First-principles data

- CdBi2S4 (R-3m), +1.5% uniaxial strain along [1-100]: MACE-MPA-0+D3(BJ) (machine-learned potential) cell volume per atom 24.3 A^3/atom
- Sc4ZrN (C2/c): r2SCAN ΔEf -0.67 eV per atom
- CdPb4S5 (I4/mmm), lattice parameters set to CdPb4Se5 values: PBEsol direction-averaged hole mass mh (harmonic mean) 0.257 m_e
- BaCuZn2 (Cmcm): PET-OMat-S (machine-learned potential) lowest zone-center optical phonon frequency (negative if imaginary) 40.73 1/cm
- WO3 (Pbcn), at 8 GPa: r2SCANh calculated E_gap 2.79 eV [experiment: WO3 (P21/c) at ambient pressure: band gap = 2.7 eV]
- CoCu (P3m1), under an applied pressure of 2 GPa: PBEsol cell volume per atom 10.7 A^3/atom
- TaRhCu2 (Pmmn): SevenNet-l3i5 (machine-learned potential) ΔEf -0.25 eV per atom
- PtN2 (Pa-3): r2SCAN effective mass of electrons 0.57 m_e
- MgCoGa (P4/nmm): PET-OMat-S (machine-learned potential) c44 15.12 GPa, Voigt-Reuss-Hill Poisson ratio ν_VRH 0.323, polycrystalline longitudinal sound velocity 4.640 km/s, speed of sound (shear waves, polycrystal) 2.375 km/s, θD^el 314.5 K
- C9H7N5 (P-1), under an applied pressure of 4.5 GPa: evGW0@PBEsol calculated minimum vertical band gap 5.788 eV
- TaNb5C3S6 (Cm): HSE06+D3(BJ) cell volume per atom 14.8 A^3/atom
- HgInAsSe (R3m): r2SCAN+D3(BJ) (remark: doubtful: it includes the strain energy of another functional's geometry) ΔEf -0.34 eV per atom